Simulation summary

At the MACE-MPA-0 (machine-learned potential) level, Hf4Zr2CS5 (space group No. 8) shows a ν_H of 0.283, a longitudinal wave velocity of the polycrystalline aggregate of 4.720 km/s, a polycrystalline transverse sound velocity of 2.595 km/s and an elastic Debye temperature θ_D of 334.8 K.

At the r2SCAN meta-GGA level, VNbCSi (space group No. 160) shows an atomic volume of 12.9 Å^3/atom.

At the DFT (PBEsol) level, Co2Ni2Cu (space group No. 160) (+1.5% biaxial strain in the (0001) plane, other dimensions held) shows a calculated VBM–CBM gap of 0.00 eV.

At the HSE06 hybrid DFT level, KRb3Ni2O4 (space group No. 38) (+2.4% biaxial strain in the (001) plane) shows a magnetization M of 0.40 μB/atom.

According to r2SCAN meta-GGA, YAlN2 (space group No. 187) (remark: doubtful) has an average ε_∞ of 6.094 and an orientationally averaged refractive index in the long-wavelength limit of 2.469.

At the RPBE level, PtPd4CoSi3 (space group No. 6) shows a calculated VBM–CBM gap of 0.00 eV.

At the DFT (PBE) level, LuCrO3 (space group No. 62) (remark: not the ground state) shows a maximum site-projected spin moment of 2.361 Bohr magnetons. Measurements on it find an ordered moment of 2.51 μB (for Cr, 4.2 K).

At the SevenNet-0 (machine-learned potential) level, KLaTi2O6 (space group No. 38) shows a lowest zone-centre optic mode frequency (negative when imaginary) of 58.25 cm⁻¹.

At the MACE-MPA-0 (machine-learned potential) level, LiTlSnSb2 (space group No. 115) shows an E_f of -0.11 eV atom⁻¹.

According to DFT (PBE), LuSc3Ga2Al2O12 (space group No. 146) (-1.2% uniaxial strain along [0001]) has an atomic volume of 10.6 Å^3/atom.

According to rev-vdW-DF2, PbSn2O3 (space group P4/nmm) (-0.75% uniaxial strain along [001]) has a lattice parameter a of 3.902 Å, a cell length c of 14.76 Å, a ρ_calc of 7.282 g/cm³, a mean distance to the closest neighbouring atom of 2.267 Å, a d_min(O–first shell) of 2.257 Å and a maximum first-shell bond length around oxygen of 2.314 Å.

According to DFT (PBE), TiCoNiAl (space group No. 99) has a mean density of states in a window of roughly ±0.2 eV centred on E_F of 0.786 states/eV per atom, an average electron speed at the Fermi level of 2.692 10⁵ m/s, a spin polarization near E_F of 9.59 %, a maximum site-projected spin moment of 0.739 Bohr magnetons, an orientationally averaged unscreened plasma frequency of 3.895 eV and an ab-plane unscreened plasma frequency of 3.995 eV.